DFT results

According to r2SCAN, monoclinic Cu2MnSiS3Se (Cm) (at 2.5 gigapascals) has a volume of 18.5 Å³ per atom.

At the GFN1-xTB (tight binding) level, monoclinic MoSe2 (C2/m) (at 1 gigapascals) (remark: doubtful: it relaxed to a cell whose proportions differ from the given one's by over 8%) shows a volume of 19.8 Å³ per atom.

According to HSE06+D3(BJ), monoclinic C8H18N2O4 (C2/m) (at 4.5 gigapascals) has a calculated band gap of 6.57 eV.

At the SevenNet-l3i5 (machine-learned potential) level, trigonal SrIrRhO6 (P-31m) shows a volume of 14.2 Å³ per atom.

At the HSE06 level, tetragonal ordered HgSe0.5Te0.5 (I-42m) (remark: doubtful: it includes the strain energy of another functional's geometry) shows an energy relative to the P-4m2 order with 33% unlike pairs of -0.891 meV/atom.

At the vdW-DF2 level, trigonal Pt2Pb3 (P-3m1) (lattice fixed to that of Pt2In3) shows a density of states within about 0.2 eV of the Fermi level of 0.440 states/eV per atom.

At the rVV10 level, trigonal VHf2Se6 (P-31m) shows a density of states within about 0.2 eV of the Fermi level of 0.537 states/eV per atom, a spin polarisation near the Fermi level of 78.73 %, a shear modulus (Hill average) of 21.16 GPa, a Young's modulus (Hill average) of 53.50 GPa, an elastic constant C11 of 100.8 GPa and an elastic constant C12 of 24.62 GPa.

At the MS-B86bl level, monoclinic CrBi4Te7 (C2/m) ((010) in-plane biaxial strain of +1.6%) shows a magnetic moment of 0.33 μB per atom.

At the r2SCAN level, trigonal TaNbVN3 (P3m1) ((0001) in-plane biaxial strain of +1%) shows a lattice constant a of 2.920 Å, a lattice constant c of 8.379 Å, a density of 9.846 g/cm³, a mean distance to the nearest neighbour of 2.173 Å, a shortest distance from N to its first shell of neighbours of 2.126 Å and a longest distance from N to its first shell of neighbours of 2.229 Å.

According to LDA, cubic TiFe4In (F-43m) (remark: doubtful) has an elastic constant C44 of 102.0 GPa, a largest spin moment on one atom of 1.544 μB, a magnetocrystalline anisotropy (positive for an easy axis) of 0.000 meV/atom, a magnetocrystalline anisotropy per volume (positive for an easy axis) of 0.000 MJ/m³, an orbital moment of the most magnetic element of 0.042 μB and a Poisson's ratio (Hill average) of 0.303.

At the rev-vdW-DF2 level, trigonal Nb2Pt3S4Se6 (P3m1) shows a density of 7.303 g/cm³, a mean distance to the nearest neighbour of 2.507 Å, a lattice constant a of 3.595 Å, a lattice constant c of 27.89 Å and a mean distance from the Nb site to its 6 nearest neighbours of 2.554 Å.

At the PET-OMAD-S+D3(BJ) (machine-learned potential) level, Ag2CdGeSSe3 (Cm) shows a formation energy of -0.23 eV per atom.

At the PBEsol level, rhombohedral HfZrTaS6 (R3) (lattice fixed to that of HfZrTaSe6) shows a density of states within about 0.2 eV of the Fermi level of 0.534 states/eV per atom.

At the PBEsol level, tetragonal Ru2Cu7Al3 (I-4m2) ((001) biaxial strain, ε∥ = +3%, ε⊥ = 0) shows a density of states within about 0.4 eV of the Fermi level of 0.483 states/eV per atom, a spin polarisation near the Fermi level of -4.07 %, a largest spin moment on one atom of 0.257 μB, an energy relative to the unstrained cell of 21.70 meV/atom and a mean in-plane stress, positive in tension of 9.082 GPa.

At the WC level, tetragonal MnPt3 (P4/mmm) (remark: not the ground state) shows a formation energy of -0.15 eV per atom.

According to optB88-vdW, monoclinic C2H9N4O4P (Cc) (remark: doubtful) has an electron effective mass of 3.98 electron masses.

According to HSE06, tetragonal Al5PAs2Sb2 (I-4m2) has an electron effective mass of 0.22 electron masses.

According to SCAN, CsTlSe (P4/nmm) has an onset of strong absorption (10 per μm) of 2.637 eV, a reflectance at 589 nm of 24.76 %, a refractive index at 589 nm of 2.955, an extinction coefficient at 589 nm of 0.262, a refractive index at 193 nm of 1.212 and an extinction coefficient at 193 nm of 0.795.

At the r²SCAN+D3(BJ) level, 1T-ZrTe2 (P-3m1) (+1% uniaxial strain along [11-20]) shows a volume of 30.9 Å³ per atom.

At the ωB97X level, triclinic C6H17AsN2O5 (P-1) shows a calculated smallest direct gap of 10.38 eV.

At the r2SCAN level, orthorhombic Li2UO4 (Cmmm) (remark: without LO-TO splitting) shows a highest zone-center phonon of 718 cm⁻¹.

At the LMBJ level, monoclinic Mg5S2SeTe2 (C2/m) shows an electron effective mass of 0.32 electron masses.

At the TASK level, trigonal RaBi2O6 (P-31m) (lattice fixed to that of RaSb2O6) shows an electron effective mass of 0.55 electron masses.

At the r2SCAN level, tetragonal YGe2 (I41/amd) ((001) biaxial strain, ε∥ = +2%, ε⊥ = 0) shows a density of states within about 0.2 eV of the Fermi level of 0.329 states/eV per atom, an energy relative to the unstrained cell of 9.554 meV/atom and a mean in-plane stress, positive in tension of 3.348 GPa.